Calculated properties

InTaO₄ (indium tantalate) (Cmmm, orthorhombic), biaxial ε∥ = +2%, (100) plane by DFT (PBE) => ΔE vs. the undeformed cell 11.37 meV atom⁻¹, avg. in-plane stress (+ = tension) 7.144 GPa